Calculated properties

According to LAK ΔSCF on r2SCAN geometries, an In atom (with a share of the trapped electrons; neighbours O at 2.05, 2.12, 2.17 and 2.18 Å; nearest metal In at 3.05 Å; 4.28 Å from the defect) at interstitial H (charge -1; as a hydroxyl; nearest metals Zn at 2.3 Å, In at 2.5 Å, In at 2.6 Å, In at 2.7 Å and In at 2.9 Å) in amorphous InGaZnO4 quenched at 270 K/ps (remark: not checked against measurements; a learned potential made the glass; metals trap two of the electrons, and in HSE06 such forms are almost never as stable as charge +1; without the cell's charged background, about 0.2 eV higher per unit of positive charge) has an In 3d binding energy relative to the average for indium in the defect-free film of -0.42 eV.
According to hybrid DFT (HSE06), O vacancy in the vicinity of the a-InGa3Zn2O8/a-HfO2 interface (a-InGa3Zn2O8 side, 0.7 Å from interface 2, local coordination 1 Ga + 1 Hf + 1 Zn) (remark: one site in one model; this method missed its lab check) has a Fermi-contact term A_iso for Ga-69, atom of highest spin density, q = +1 of 3013.5 MHz.
At the r2SCAN on r2SCAN+rVV10 geometries level, intact adsorbed HNMe2 on Ir(111) (clean surface) (at a coverage of 0.98/nm²) shows a work function (WF) of the surface with the adsorbed species of 4.31 eV.
According to RPBE//rev-vdW-DF2, CH2C* → CH2* + C* on Al/Ir-terminated IrAl(110) has an activation energy (Ea) relative to the adsorbed reactant state of 2.17 eV.
According to r2SCAN ΔSCF on r2SCAN+rVV10 geometries, a surface O atom (bonded to Si, and to Hf of the adsorbate; level with the adsorbate-free surface's top heavy atom) beside the adsorbed product of the step O-Hf(MeCp)2(OMe)* + O3 → O-Hf(MeCp)(OMe)(MeCpO3)* (earlier: Hf(MeCp)2Me(OMe) binds at O-H and loses Me as CH4) on α-cristobalite SiO2(101) with 4.9 single silanols per nm² (coverage 0.61 per nm²) (remark: its lab check passed, but had no case like this; the product may have lower forms) has an EB(O 1s) (adsorbate-free surface E_vac = 0, calibrated to one experimental line) of 536.66 eV, a ΔBE(O 1s) vs. the substrate peak of -1.31 eV, an initial-state contribution to the O 1s core-level shift relative to the substrate peak of -0.59 eV and a final-state contribution to the O 1s core-level shift relative to the substrate peak of -0.72 eV.
According to DFT (r2SCAN), Cl interstitial in amorphous In-Ga-Zn-O (In:Ga:Zn = 1:1:2) (charge -1, as a chloride ion, with Cl bonded to Zn at 2.29 Å, Zn at 2.46 Å) (remark: a learned potential made the glass) has a maximum harmonic wavenumber ν̃_max of the defect atoms, host held fixed of 295 1/cm and a net Bader charge of that chlorine atom of -0.68 e.
According to r2SCAN + SOC + Boltzmann transport with a constant mean free path, Nb2CS2 (R-3m, No. 166) (crystal structure from r2SCAN) (remark: the same calculation in r2SCAN missed its lab check; without dispersion, so weakly bound layers or chains may lie too far apart; the mean Hall coefficient's sign depends on the scattering that is assumed; so anisotropic that a polycrystal's value can lie far from the mean) has an ordinary Hall coefficient for B ∥ a and ωcτ ≪ 1 at 295 K (RH < 0 for electrons) of 1.72 ×10⁻¹⁰ m³/C, a low-field ordinary RH (295 K, H ∥ c) of -6.32 ×10⁻¹⁰ m³/C and an ordinary ⟨RH⟩ (295 K, B → 0, orientation average) of -0.959 ×10⁻¹⁰ m³/C.
According to optB88-vdW//r2SCAN+rVV10, the reaction O-H* + MoOCl4 → O-MoOCl3* + HCl on hydroxylated m-ZrO2(-111) surface (4.5 bridging OH/nm²) (cell footprint 1.33 nm²) (remark: r2SCAN+rVV10 missed its lab check on barriers; a lower path may exist) has an apparent barrier (transition state vs. separated reactants) of -1.78 eV.
At the HISS level, a Ge3≡Ge• dangling bond near the SiO2/Ge(001) interface (0.7 Å into the Ge from interface 1, total charge 0, reaction: Ge• + H2O → Ge-OH + H) (remark: one path at one site in one model; a route with other bond changes is lower; the released atom ends up bonded, not free; an end point may not be fully relaxed; more than one step, with one saddle converged; not checked against measurements) shows an apparent reaction barrier measured from the isolated neutral dangling bond and gaseous H2O of 2.14 eV.
According to r2SCAN-D4//ωB97X-D3(BJ), the gas-phase dissociative electron attachment e⁻ + CrO2H2 → CrO2H + H⁻ (remark: not checked against measurements; the double hybrid and the other functionals disagree) has a 0 K thermochemical limit for the reaction of 1.66 eV.
According to r2SCAN+rVV10, C2H6 adsorbed on germanium (100)-(2×1) terminated with one Cl per dimer atom (molecular adsorption, coverage 0.78 nm⁻²) has a min. nonbonded d(C···Cl), C in adsorbate, Cl in surface of 3.51 angstrom, a largest Δd(C-H) on adsorption of 0.001 angstrom and a largest change in C-C bond length on adsorption of 0.000 angstrom.
At the B2GP-PLYP-D3(BJ)//ωB97X-D3(BJ) level, the gas-phase ion-pair formation e⁻ + RhFCl2 → RhFCl⁺ + Cl⁻ + e⁻ (remark: not checked against measurements; a ground state's spin is unsure) shows a 0 K thermochemical limit for the reaction of 8.93 eV.